Calculated properties

We ran DFT (PBE) on a 2D sheet of GeSe (ΔL/L_0 = +1.6% along the in-plane direction orthogonal to a shortest lattice vector, other dimensions clamped) and found that its energy relative to the unstrained cell is 1.550 meV/atom and its uniaxial stress, positive in tension is 0.515 N/m.
When In2Ga6Se5S3 (space group P3m1) is calculated with PBE+D3(BJ), the lattice constant a is 3.767 Å, the lattice constant c is 31.88 Å, the density is 4.827 g/cm³, the mean distance to the nearest neighbour is 2.471 Å, the shortest distance from S to its first shell of neighbours is 2.397 Å and the longest distance from S to its first shell of neighbours is 2.509 Å.